1. alpha-quartz GeO2, interstitial Ni atom (Ni_i): DFT-r2SCAN Bader charge of the Ni atom in charge state +3 1.48 e, Bader charge of the Ni atom in charge state +2 1.32 e, Bader charge of the Ni atom in charge state +1 0.80 e, Bader charge of the Ni atom in charge state 0 0.42 e, Bader charge of the Ni atom in charge state -1 0.51 e